Computed values

crystal & case & theory & remark & result \\
\hline
an O vacancy in amorphous InGaZnO4 (cooled at 3 K/ps) & 168-atom sample no. 2 & HSE06 + transition-state theory with r²SCAN prefactors & a learned potential made the glass; not checked against measurements; corrected for the glass's own relaxation & Ea of defect diffusion in charge state +2, 100–400 °C 1.57 eV; log10 of the diffusion pre-exponential factor D0 in cm²/s, charge state +2, 100 to 400 °C 0.6 \\
oxygen vacancy (V_O) in amorphous indium gallium oxide with In:Ga = 1:1 & 180-atom supercell, sample 8 & HSE06 (relaxed in HSE06) + transition-state theory with r²SCAN prefactors & a learned potential made the glass; not checked against measurements & Ea of defect diffusion in charge state +2, 100–400 °C 1.61 eV; log10 of the diffusion pre-exponential factor D0 in cm²/s, charge state +2, 100 to 400 °C -1.6 \\
interstitial H in amorphous In-Zn oxide (In:Zn = 1:1) & 162-atom sample no. 6 & HSE06 + transition-state theory with r²SCAN prefactors & a learned potential made the glass; the activation energy is too high, to judge by measurements; the highest saddle's energy is only estimated & Ea of defect diffusion in charge state +1, 100–400 °C 1.01 eV; log10 of the diffusion pre-exponential factor D0 in cm²/s, charge state +1, 100 to 400 °C -2.3 \\
V_O in amorphous In-Ga-Zn-O (In:Ga:Zn = 1:2:1 at. ratio) & 171-atom supercell, sample 7 & r²SCAN + transition-state theory & a learned potential made the glass; not checked against measurements & Ea of defect diffusion in charge state +2, 100–400 °C 1.74 eV; log10 of the diffusion pre-exponential factor D0 in cm²/s, charge state +2, 100 to 400 °C -1.7 \\
interstitial H in amorphous In-Ga-O with an In/Ga atomic ratio of 2/1 & mean of the samples & r²SCAN + transition-state theory & a learned potential made the glass; the activation energy is too high, to judge by measurements & Ea of defect diffusion in charge state +1, 100–400 °C 1.30 eV \\
V_O in amorphous In-Ga-Zn-O (In:Ga:Zn = 2:1:2 at. ratio) & mean of the samples & DD-PBE0 + transition-state theory with r²SCAN prefactors & a learned potential made the glass; not checked against measurements & Ea of defect diffusion in charge state +2, 100–400 °C 1.41 eV \\
oxygen vacancy (V_O) in amorphous indium gallium oxide with In:Ga = 1:2 & 180-atom supercell, sample 7 & r²SCAN + transition-state theory & a learned potential made the glass; not checked against measurements & Ea of defect diffusion in charge state +2, 100–400 °C 1.75 eV; log10 of the diffusion pre-exponential factor D0 in cm²/s, charge state +2, 100 to 400 °C -1.5 \\
V_O in amorphous In-Ga-Zn-O (In:Ga:Zn = 3:1:1 at. ratio) & 168-atom supercell, sample 5 & r²SCAN + transition-state theory & a learned potential made the glass; not checked against measurements; corrected for the glass's own relaxation & Ea of defect diffusion in charge state +2, 100–400 °C 0.93 eV; log10 of the diffusion pre-exponential factor D0 in cm²/s, charge state +2, 100 to 400 °C -2.7 \\
interstitial H in amorphous In-Zn-O with an In/Zn atomic ratio of 2/1 & 168-atom supercell, sample 6 & DD-PBE0 + transition-state theory with r²SCAN prefactors & a learned potential made the glass; the activation energy is too high, to judge by measurements & Ea of defect diffusion in charge state +1, 100–400 °C 0.98 eV; log10 of the diffusion pre-exponential factor D0 in cm²/s, charge state +1, 100 to 400 °C -2.0 \\
interstitial hydrogen in amorphous indium gallium zinc oxide (In:Ga:Zn = 4:1:1) & 174-atom supercell, sample 2 & r²SCAN + transition-state theory & a learned potential made the glass; the activation energy is too high, to judge by measurements & Ea of defect diffusion in charge state +1, 100–400 °C 1.01 eV; log10 of the diffusion pre-exponential factor D0 in cm²/s, charge state +1, 100 to 400 °C -2.8 \\
interstitial hydrogen in amorphous Ga2O3 & 180-atom supercell, sample 7 & HSE06 + transition-state theory with r²SCAN prefactors & a learned potential made the glass; the activation energy is too high, to judge by measurements & Ea of defect diffusion in charge state +1, 100–400 °C 1.17 eV; log10 of the diffusion pre-exponential factor D0 in cm²/s, charge state +1, 100 to 400 °C -2.0 \\
interstitial H in amorphous In-Zn-O with an In/Zn atomic ratio of 1/3 & 153-atom supercell, sample 3 & HSE06 (relaxed in HSE06) + transition-state theory with r²SCAN prefactors & a learned potential made the glass; the activation energy is too high, to judge by measurements & Ea of defect diffusion in charge state +1, 100–400 °C 1.48 eV; log10 of the diffusion pre-exponential factor D0 in cm²/s, charge state +1, 100 to 400 °C -0.9 \\
oxygen vacancy (V_O) in amorphous gallium zinc oxide with Ga:Zn = 1:5 & 150-atom supercell, sample 1 & HSE06 (relaxed in HSE06) + transition-state theory with r²SCAN prefactors & a learned potential made the glass; not checked against measurements; the highest saddle's energy is only estimated & Ea of defect diffusion in charge state +2, 100–400 °C 1.48 eV; log10 of the diffusion pre-exponential factor D0 in cm²/s, charge state +2, 100 to 400 °C -1.6 \\
oxygen vacancy (V_O) in amorphous indium gallium oxide with In:Ga = 1:5 & 180-atom supercell, sample 6 & DD-PBE0 + transition-state theory with r²SCAN prefactors & a learned potential made the glass; not checked against measurements; corrected for the glass's own relaxation & Ea of defect diffusion in charge state +2, 100–400 °C 1.96 eV; log10 of the diffusion pre-exponential factor D0 in cm²/s, charge state +2, 100 to 400 °C -0.8 \\
V_O in amorphous In-Ga-Zn-O (In:Ga:Zn = 1:1:2 at. ratio) & 162-atom supercell, sample 1 & DD-PBE0 + transition-state theory with r²SCAN prefactors & a learned potential made the glass; not checked against measurements; corrected for the glass's own relaxation & Ea of defect diffusion in charge state +2, 100–400 °C 1.18 eV; log10 of the diffusion pre-exponential factor D0 in cm²/s, charge state +2, 100 to 400 °C -2.5 \\
interstitial H in amorphous In-Zn-O with an In/Zn atomic ratio of 5/1 & 174-atom supercell, sample 5 & HSE06 (relaxed in HSE06) + transition-state theory with r²SCAN prefactors & a learned potential made the glass; the activation energy is too high, to judge by measurements & Ea of defect diffusion in charge state +1, 100–400 °C 1.33 eV; log10 of the diffusion pre-exponential factor D0 in cm²/s, charge state +1, 100 to 400 °C -0.4 \\
interstitial H in amorphous Ga-Zn-O with an Ga/Zn atomic ratio of 2/1 & 168-atom supercell, sample 3 & HSE06 (relaxed in HSE06) + transition-state theory with r²SCAN prefactors & a learned potential made the glass; the activation energy is too high, to judge by measurements & Ea of defect diffusion in charge state +1, 100–400 °C 1.28 eV; log10 of the diffusion pre-exponential factor D0 in cm²/s, charge state +1, 100 to 400 °C -1.7 \\
interstitial hydrogen in amorphous indium gallium zinc oxide (In:Ga:Zn = 10:1:1) & mean of the samples & HSE06 + transition-state theory with r²SCAN prefactors & a learned potential made the glass; the activation energy is too high, to judge by measurements & Ea of defect diffusion in charge state +1, 100–400 °C 1.43 eV \\
interstitial hydrogen in amorphous indium gallium zinc oxide (In:Ga:Zn = 2:3:1) & 174-atom supercell, sample 3 & HISS + transition-state theory with r²SCAN prefactors & a learned potential made the glass; the activation energy is too high, to judge by measurements; the highest saddle's energy is only estimated & Ea of defect diffusion in charge state +1, 100–400 °C 1.24 eV; log10 of the diffusion pre-exponential factor D0 in cm²/s, charge state +1, 100 to 400 °C -1.1 \\
interstitial H in amorphous Ga-Zn-O with an Ga/Zn atomic ratio of 1/1 & 162-atom supercell, sample 2 & DD-PBE0 + transition-state theory with r²SCAN prefactors & a learned potential made the glass; the activation energy is too high, to judge by measurements & Ea of defect diffusion in charge state +1, 100–400 °C 1.15 eV; log10 of the diffusion pre-exponential factor D0 in cm²/s, charge state +1, 100 to 400 °C -1.2 \\
an O vacancy in amorphous In-Ga-Zn oxide (In:Ga:Zn = 1:3:6) & 154-atom sample no. 2 & HSE06 + transition-state theory with r²SCAN prefactors & a learned potential made the glass; not checked against measurements; corrected for the glass's own relaxation & Ea of defect diffusion in charge state +2, 100–400 °C 1.82 eV; log10 of the diffusion pre-exponential factor D0 in cm²/s, charge state +2, 100 to 400 °C -0.7 \\
interstitial H in amorphous Ga-Zn-O with an Ga/Zn atomic ratio of 1/2 & 156-atom supercell, sample 7 & HSE06 (relaxed in HSE06) + transition-state theory with r²SCAN prefactors & a learned potential made the glass; the activation energy is too high, to judge by measurements & Ea of defect diffusion in charge state +1, 100–400 °C 1.45 eV; log10 of the diffusion pre-exponential factor D0 in cm²/s, charge state +1, 100 to 400 °C -1.1 \\
interstitial H in amorphous In-Ga-O with an In/Ga atomic ratio of 3/1 & 180-atom supercell, sample 4 & r²SCAN + transition-state theory & a learned potential made the glass; the activation energy is too high, to judge by measurements & Ea of defect diffusion in charge state +1, 100–400 °C 1.00 eV; log10 of the diffusion pre-exponential factor D0 in cm²/s, charge state +1, 100 to 400 °C -2.0 \\
V_O in amorphous In-Ga-Zn-O (In:Ga:Zn = 3:2:1 at. ratio) & 174-atom supercell, sample 1 & DD-PBE0 + transition-state theory with r²SCAN prefactors & a learned potential made the glass; not checked against measurements; the highest saddle's energy is only estimated & Ea of defect diffusion in charge state +2, 100–400 °C 1.54 eV; log10 of the diffusion pre-exponential factor D0 in cm²/s, charge state +2, 100 to 400 °C -0.2 \\
an O vacancy in amorphous In-Zn oxide (In:Zn = 1:5) & 150-atom sample no. 6 & HISS + transition-state theory with r²SCAN prefactors & a learned potential made the glass; not checked against measurements & Ea of defect diffusion in charge state +2, 100–400 °C 1.34 eV; log10 of the diffusion pre-exponential factor D0 in cm²/s, charge state +2, 100 to 400 °C -0.8 \\
oxygen vacancy (V_O) in amorphous indium zinc oxide with In:Zn = 1:2 & 156-atom supercell, sample 3 & HISS + transition-state theory with r²SCAN prefactors & a learned potential made the glass; not checked against measurements & Ea of defect diffusion in charge state +2, 100–400 °C 1.47 eV; log10 of the diffusion pre-exponential factor D0 in cm²/s, charge state +2, 100 to 400 °C -0.8 \\
interstitial hydrogen in amorphous indium gallium zinc oxide (In:Ga:Zn = 2:1:3) & 162-atom supercell, sample 5 & HISS + transition-state theory with r²SCAN prefactors & a learned potential made the glass; the activation energy is too high, to judge by measurements; the highest saddle's energy is only estimated & Ea of defect diffusion in charge state +1, 100–400 °C 1.58 eV; log10 of the diffusion pre-exponential factor D0 in cm²/s, charge state +1, 100 to 400 °C -1.0 \\
V_O in amorphous In-Ga-Zn-O (In:Ga:Zn = 4:2:3 at. ratio) & 168-atom supercell, sample 4 & DD-PBE0 + transition-state theory with r²SCAN prefactors & a learned potential made the glass; not checked against measurements & Ea of defect diffusion in charge state +2, 100–400 °C 1.22 eV; log10 of the diffusion pre-exponential factor D0 in cm²/s, charge state +2, 100 to 400 °C -2.2 \\